Computed values

Formula; Symmetry; Case; Theory; Remark; Result
Sc₄InN₅; Immm; (010) facet, slab thickness = 4.5 Å; SevenNet-l3i5 (machine-learned potential); -; surface energy 0.91 J/m²
Pt₅Cu₃Al₂; C2/m; -; r2SCAN+SOC; doubtful: it includes the strain energy of another functional's geometry; formation energy -0.44 eV per atom
Li2HfO3; C2/m; (100) surface, 9.3 Å film; rVV10; -; calculated smallest direct gap 4.564 eV
InGa₂Sb₃; P3m1; (11-20) facet, slab thickness = 8.8 Å; PBEsol; -; surface energy 0.47 J/m²
BaCuP; P63/mmc; -; PBE; -; density of states within about 0.4 eV of the Fermi level 0.201 states/eV per atom
Na2CdSi; F-43m; (110) surface, 7.4 Å film; r²SCAN; -; surface energy 0.48 J/m²
SiAl7; P4/mmm; neutral Al vacancy (site 1 of 3), 32-atom cell; PBEsol; -; density of states within about 0.4 eV of the Fermi level 0.398 states/eV per atom
PtAu; R-3m; (10-10) facet, slab thickness = 6.5 Å; LDA; doubtful: it includes the strain energy of another functional's geometry; surface energy 1.77 J/m²